A surface Ti atom (bonded to 10 Si; 2.2 Å below the surface's top heavy atom; one of 4 alike) of bare TiSi₂ (001) substrate (C54 phase) was studied in r²SCAN+rVV10 (remark: the thin slab distorts; the surface is metastable, as it has a lower form), where its shortest Ti–Si bond length equals 2.54 angstrom and its largest bond length d(Ti–Si) equals 2.80 angstrom.